Simulation summary

## PbHg3S2Te2 (R3m)
DFT (PBEsol) results
formation energy: -0.12 eV per atom